DFT results

tetragonal Cu2F12Mg (P-4m2, tetragonal), at 1 GPa
functional: r2SCAN+D3(BJ)
unit-cell parameter a: 5.551 Å
c-axis lattice parameter: 5.982 Å
density: 3.417 g cm⁻³
average nearest-neighbour interatomic distance: 1.805 Å
shortest Cu–neighbor distance in the first coordination shell: 1.738 Å
longest Cu bond length in the first coordination shell: 1.788 Å